| Crystal | Space group | Case | Theory | Remark | Result |
|---|---|---|---|---|---|
| rutile O2Sn | P42/mnm, tetragonal | (100) surface, 12.1 Å thick layer | CHGNet 0.3.0 (machine-learned potential) | - | surface energy 0.94 J/m^2 |
| WMoO6 | Pmc21 | sheet, 1 layer | LDA | doubtful | E_vac − E_VBM 9.09 eV |